Computed values

the orthorhombic Ni4GeSi(100) surface (No. 31) (5.6-Å-thick slab) was studied in EV93, where its work function equals 4.32 eV.
the rhombohedral Sc2SiTe(10-10) surface (No. 166) (4.5-Å-thick slab) was studied in LDA, where its work function equals 4.11 eV.
Within HSE06, the rhombohedral Mo2VTi2(0001) surface (No. 166) (13.5-Å-thick slab) is found to have a work function of 3.43 eV.
Within PBEsol, the (11-20) surface of Nb3TiC2Ge2 (P3m1) (4.7 Å film) is found to have a work function of 3.85 eV.
the tetragonal NiPt2Fe(100) surface (No. 119) (3.7-Å-thick slab) was studied in r2SCAN, where its work function equals 4.98 eV.
the tetragonal InAg2Zr(110) surface (No. 99) (9.0-Å-thick slab) was studied in r2SCAN+D3(BJ)-ATM, where its work function equals 4.04 eV.
the tetragonal Mo4WNb5(101) surface (No. 123) (9.4-Å-thick slab) was studied in HSE06 (remark: doubtful: the cells may differ in a second way, such as a distortion that only some of them made, so their differences needn't come from the stated change), where its work function equals 3.75 eV.
Within HISS, the tetragonal Fe4ScSi2(001) surface (No. 136) (9.3-Å-thick slab) (remark: doubtful) is found to have a work function of 4.48 eV.
A (100)-oriented slab of Ga3MgBa (approximately 14 Å thick, with In on the outermost Ga sites) was studied in HISS, where its work function equals 3.77 eV.
Within HSE06, a (101)-oriented slab of GaRuSr (thickness ≈ 8 Å, indices referred to the ordered cell, Al substituted for the outermost Ga) is found to have a work function of 3.50 eV.
The (100) surface of Ta7Mo (I4/mmm) (6.9 Å film) was studied in r2SCAN, where its work function equals 4.85 eV.
Within HSE12s, the monoclinic NbTa3C(110) surface (No. 12) (12.5-Å-thick slab) is found to have a work function of 3.47 eV.
Within BLYP, the hexagonal Sn3IrLa3Ge2(10-10) surface (No. 189) (19.8-Å-thick slab) (remark: doubtful: the cells may differ in a second way, such as a distortion that only some of them made, so their differences needn't come from the stated change) is found to have a work function of 2.04 eV.
the tetragonal Al4AuSc5(101) surface (No. 123) (9.9-Å-thick slab) was studied in PBEsol, where its work function equals 3.64 eV.
the trigonal Sn2NiPd(10-10) surface (No. 164) (6.9-Å-thick slab) was studied in PBEsol, where its work function equals 4.26 eV.
A sheet of InBi2Te4 (R-3m) (1 layer) was studied in r2SCAN+D3(BJ), where its work function equals 4.75 eV.
the tetragonal SnRh3(100) surface (No. 139) (5.9-Å-thick slab) was studied in PBEsol, where its work function equals 4.80 eV.
Within r2SCAN+SOC, the monoclinic Ag3TeS3(001) surface (No. 11) (8.1-Å-thick slab) is found to have a work function of 5.11 eV.
Within PBEsol, the hexagonal AuLuSi(11-20) surface (No. 187) (4.3-Å-thick slab) is found to have a work function of 4.28 eV.
the tetragonal NiPd5(110) surface (No. 123) (7.7-Å-thick slab) was studied in PBEsol, where its work function equals 5.17 eV.
Within r2SCAN+rVV10, the orthorhombic Ni3RhSi2(010) surface (No. 26) (20.7-Å-thick slab) is found to have a work function of 4.71 eV.
the hexagonal Zn2IrSr(10-10) surface (No. 194) (7.4-Å-thick slab) was studied in r2SCAN+D3(BJ), where its work function equals 3.44 eV.
Within r2SCAN, the trigonal NiIr2Ru3(11-20) surface (No. 156) (5.4-Å-thick slab) is found to have a work function of 4.68 eV.
Within HSE06, the tetragonal Ni2NpGe2(100) surface (No. 139) (4.0-Å-thick slab) (remark: not the ground state) is found to have a work function of 4.22 eV.